Cu_6 on H-terminated α-cristobalite SiO2(101) (Si-H density 4.9 nm⁻²), lowest-lying isomer found, unreacted with the support / PBEsol (remark: the same calculation in r2SCAN+rVV10 missed its lab check; rests on an intact structure that is metastable against reacting with the surface; a cluster changed between flat and heaped in this method; the flat form isn't level) / binding energy per atom against isolated adatoms (positive if bound): 2.30 eV / energy per atom relative to the bulk metal: 1.56 eV / binding energy per atom against free atoms (positive if bound): 2.51 eV / energy to split into adsorbed clusters of 4 and 2 atoms: 2.76 eV / energy to split into adsorbed clusters of 3 and 3 atoms: 4.34 eV
SiBr3CH3* on Si-terminated t-MoSi2(112) / optB88-vdW//rev-vdW-DF2 (remark: the same calculation in rev-vdW-DF2 missed its lab check on binding energies) / harmonic free energy of adsorption at 10 Pa (200 °C): 0.65 eV / harmonic free energy of adsorption at 10 Pa (300 °C): 0.91 eV / harmonic free energy of adsorption at 10 Pa (400 °C): 1.16 eV
m-HfO2(-111) surface with mixed hydroxylation, 2.3 bridging and 2.3 terminal OH per nm², reaction O-Hf(C5H5)(NMe2)2* + H2O → O-Hf(C5H5)(NMe2)(OH)* + HNMe2 (co-reactant's ligand exchange; following O-H* + HfCp(NMe2)3 → O-Hf(C5H5)(NMe2)2* + HNMe2; the grafted Hf is bonded to two O of the surface), A = 1.31 nm² per surface cell / r²SCAN+rVV10 (remark: this method missed its lab check on barriers; a higher saddle may lie on the way; the barrier may be largely the molecule's release from another site) / activation barrier (from the adsorbed state): 2.09 eV / transition-state energy (relative to the separated reactants): 0.73 eV / reverse barrier (from the adsorbed products): 0.86 eV
Au in Fm-3m, free-standing 3.1 nm thick (111) film, 13 atomic layers, 300 K, current along [1-21] / r2SCAN (remark: not checked against measurements) / ballistic conductance per width (Fermi level shifted by -0.2 eV): 32.4 G₀/nm / ballistic conductance per width (Fermi level shifted by -0.1 eV): 32.8 G₀/nm / ballistic conductance per width (Fermi level shifted by +0.1 eV): 33.6 G₀/nm / ballistic conductance per width (Fermi level shifted by +0.2 eV): 34.0 G₀/nm
Cu in Fm-3m, #225, adsorbed O* on the (100) facet, (9 -1 1) vicinal without reconstruction, 11.4 Å wide terraces separated by steps running along [011], step-bound O with bonds to 2 edge Cu and 1 Cu at the bottom of the step, O–O spacing 7.6 Å along the step / PBEsol (remark: not checked against measurements; on a coarse k-mesh; may be a saddle) / energy above its best site at the step: 0.38 eV
NF + H⁻ channel of DEA to gaseous NHF / B2GP-PLYP-D3(BJ)//ωB97X-D3(BJ) (remark: not checked against measurements) / thermochemical threshold energy at 0 K: 2.56 eV
Si dangling bond (back-bonded to two Ge and one O) near the HfO2/SiO2/Si0.75Ge0.25(001) interface with Si0.75Ge0.25 strained to Si, 0.4 Å into the Si0.75Ge0.25 from interface 4, the lower (001) face of Si0.75Ge0.25 against SiO2, total charge 0, reaction: Si• + H2 → Si-H + H / HSE06 (remark: one path at one site in one model; the released atom ends up bonded, not free; this method missed its lab check) / forward barrier: 1.00 eV
Si(100)-(2×1):H with one H on each dimer atom, etch step H(g) → H (on the site's own Si), with the surface's Ge-Si parted (the first reaction of H• near the Si-Ge dimer bond of (*Ge)2(*GeH)SiH; Ge in place of three of the site's Si neighbours), surface area of 1.18 nm² per cell / rev-vdW-DF2//r²SCAN+rVV10 (remark: not checked against measurements) / reaction energy (from the separated reactants to the product): -1.28 eV
gas-phase reaction Ir(MeCp)(chd) → Ir(chd) + MeCp, chd: 1,3-cyclohexadiene / ωB97M(2)//PBE0-D3(BJ) (remark: not checked against measurements) / reaction enthalpy at 298 K: 556.3 kJ/mol
amorphous In-Ga oxide (In:Ga = 3:1), In atom (bonded to 6 O; 3.19 Å from the defect) at an O vacancy holding one H (charge -1; as H on metal; the missing O was bonded to 1 In and 2 Ga; nearest metals Ga at 1.7 Å, Ga at 1.9 Å, In at 2.0 Å, In at 3.2 Å and Ga at 3.2 Å) / r2SCAN (remark: such values missed their lab check, which had only other elements; a learned potential made the glass; it may ionize in a larger cell; metals trap two of the electrons, and in HSE06 such forms are almost never as stable as charge +1) / quadrupole coupling C_Q of ¹¹⁵In: -281 MHz / field-gradient asymmetry η: 0.25
the third intermediate in the aqueous cleavage of the Si-O bond of Si(OH)F2-OSi(OH)3 (a cluster model of SiO2) by HF2⁻, 3 further explicit waters, etchant at 1 mol/L, associative path; at this point: adduct / B3LYP-D4/C-PCM / Si-O distance (bond to the leaving group): 2.020 Å
4H-SiC (P63mc) doped with bismuth to 1.0×10²¹ cm⁻³ (2.08% of the carbon sites), periodically repeated neutral dopants, h site coordinated by 4 Si, r2SCAN lattice constants of the pristine host, site symmetry 3m, no SOC / LAK on r²SCAN geometries (remark: not checked against measurements; another form is close in energy, and other methods may prefer it; its carriers are neither clearly free nor bound; the valence band edge is ill-defined) / shift on doping of the lowest level into which the valence band edge splits: -0.287 eV / spectral weight of the lowest level into which the valence band edge splits: 52 % / shift on doping of the second-lowest level into which the valence band edge splits: 0.475 eV / spectral weight of the second-lowest level into which the valence band edge splits: 41 %
PCl3 adsorbed on the hydroxylated α-Al2O3 (0001) surface (15.3 bridging OH nm⁻²), undissociated, 0.73 molecules/nm² / RPBE-D3//r²SCAN+rVV10 (remark: not checked against measurements; at best metastable, as a reacted form is lower in r2SCAN+rVV10) / adsorption energy (negative if bound): -0.58 eV
bixbyite In2O3 in Ia-3, #206, carbon–fluorine complex (C_O–F_O), defect charge of +1 / r2SCAN (remark: such values missed their lab check, which had only other elements) / initial-state In 3d binding-energy shift from the perfect crystal (one atom 1.8 Å from the defect's centre): 0.33 eV / initial-state In 3d binding-energy shift from the perfect crystal (one atom 1.9 Å from the defect's centre): 0.18 eV / initial-state In 3d binding-energy shift from the perfect crystal (one atom 2.5 Å from the defect's centre): 0.42 eV / initial-state In 3d binding-energy shift from the perfect crystal (one atom 3.4 Å from the defect's centre): 0.47 eV / initial-state In 3d binding-energy shift from the perfect crystal (one atom 3.6 Å from the defect's centre, the lower in value of 2 sorts there): 0.21 eV / initial-state In 3d binding-energy shift from the perfect crystal (one atom 3.6 Å from the defect's centre, the higher in value of 2 sorts there): 0.59 eV
gas-phase reaction Mn(iPrCp)2 → Mn(iPrCp) + iPrCp / a collision-limit estimate on PBE0-D3(BJ) (remark: not checked against measurements; the functionals disagree widely; a ground state's spin is unsure) / log10 of an upper bound on the high-pressure rate constant in s⁻¹ (200 °C): -5.0 / log10 of an upper bound on the high-pressure rate constant in s⁻¹ (300 °C): -0.1 / log10 of an upper bound on the high-pressure rate constant in s⁻¹ (400 °C): 3.3
MoCl5 on clean InP(110), undissociated, 0.68 molecules/nm² / rev-vdW-DF2//r²SCAN+rVV10 (remark: the same calculation in r2SCAN+rVV10 missed its lab check; partly dissociated, with a bond stretched by over 18%) / adsorption energy (negative if bound): -1.75 eV
amorphous 1:4:1 indium-gallium-zinc oxide, Ga atom (with a share of the trapped electrons; neighbours O at 1.85, 1.85 and 1.97 Å; nearest metal Ga at 2.51 Å; 1.62 Å from the defect) at an O vacancy (charge 0; the missing O was bonded to 3 Ga; nearest metals Ga at 1.4 Å, Ga at 1.6 Å, Ga at 2.1 Å, Ga at 2.8 Å and Ga at 3.4 Å) / LAK on r²SCAN geometries (remark: such values missed their lab check; a learned potential made the glass) / quadrupole coupling C_Q of ⁷¹Ga: 26.5 MHz / field-gradient asymmetry η: 0.74
ferroelectric orthorhombic ZrO2, arsenic substituting for oxygen, site 4a, local environment Zr: 3, O: 1, mean bond length at the site 2.23 Å / DD-RSH-CAM (remark: a further charge may be stable; this method missed its lab check) / highest stable charge: 5 e / lowest stable charge: -1 e
gaseous HO2, name: hydroperoxyl radical / ωB97M-V//ωB97X-D3(BJ) / O 2p share of the extra electron's orbital in the relaxed anion: 98 % / root-mean-square radius of the extra electron's orbital in the relaxed anion: 1.1 Å
Mo in Im-3m, #229, interstitial molybdenum, (Mo-Mo)_Mo dumbbell interstitial, ~⟨22-1⟩ orientation / r2SCAN / relaxation volume (108-site supercell): 24.3 Å³ / vibrational formation entropy: 10.9 k_B / Bader charge of the interstitial Mo atom: -0.22 e
amorphous In-Ga oxide (In:Ga = 1:5), O atom (neighbours Ga at 1.85 Å (which has 4 O), Ga at 1.95 Å (5 O), In at 2.11 Å (5 O); 2.94 Å from the defect) at an O vacancy (charge +1; the missing O was bonded to 1 In and 2 Ga; nearest metals Ga at 1.8 Å, Ga at 2.0 Å, In at 2.1 Å, Ga at 3.6 Å and Ga at 3.6 Å) / LAK on r²SCAN geometries (remark: a learned potential made the glass; this form is never the stable one in HSE06) / net s spin on the atom (in its PAW sphere): 0.007 electrons / net p spin on the atom (in its PAW sphere): 0.044 electrons
N adlayer on the mixed Co/Si-terminated CoSi(100) surface, in-plane cell area 1.17 nm² / rev-vdW-DF2 (remark: lies above a mixture of thinner and denser layers in rev-vdW-DF2) / work function (5.1 per nm²): 5.28 eV / mean Bader charge per adsorbate (5.1 per nm²): -1.85 e
RhAl in Pm-3m, #221, Mo_Al at the (110) APB, displacement vector 1/2[1-11], after lateral displacement from the ideal structure / r2SCAN / magnetic moment of Mo (far from the fault): 1.44 μB
β-Si3N4 in P63/m, #176, manganese substituting for silicon, global-minimum configuration found for each charge state / HSE06 (remark: the supercell may bias an open shell's anisotropy; not checked against measurements) / lowest principal value of the elastic dipole (positive if it expands the crystal) (charge -2, Fermi level at the valence band top): 13.9 eV / middle principal value of the elastic dipole (positive if it expands the crystal) (charge -2, Fermi level at the valence band top): 20.8 eV / highest principal value of the elastic dipole (positive if it expands the crystal) (charge -2, Fermi level at the valence band top): 22.3 eV